Simulation summary

AsBGaN (Amm2) was studied in PET-OMat-S+D3(BJ) (machine-learned potential), where its K0 equals 88 GPa.
NbAs (I41md) (-2% biaxial strain in the (110) plane) was studied in DFT (LDA), where its strain energy equals 18.84 meV/atom and its average in-plane stress (σxx + σyy)/2 (tensile > 0) equals -9.427 GPa.
Within MVS, BaAuO2 (P63/mmc) (+2.25% shear strain between [0001] and [11-20]) is found to have an electronic density of states near the Fermi level (within about 0.2 eV) of 1.573 states/eV per atom.
Within DFT (PBEsol), HLiPd2 (Fd-3m) is found to have a GH of 12.58 GPa, a Hill Young's modulus EH of 35.93 GPa, an elastic modulus C11 of 98.75 GPa, an elastic modulus C12 of 76.49 GPa, an elastic modulus C44 of 13.64 GPa and a Hill-averaged Poisson ratio of 0.429.
CuSe2Tl (P-4m2) was studied in DFT (PBEsol), where its K0 equals 56 GPa.
Within DFT (PBEsol), AsInO3 (R3m) is found to have an electron band mass of 0.45 m₀.
Within hybrid DFT (HSE06), Ca2AuZn6 (P-3m1) is found to have a mean atomic volume of 19.2 A^3/atom.
AlMo2Rh (P4/mmm) was studied in DFT (PBEsol), where its mean atomic volume equals 14.5 A^3/atom.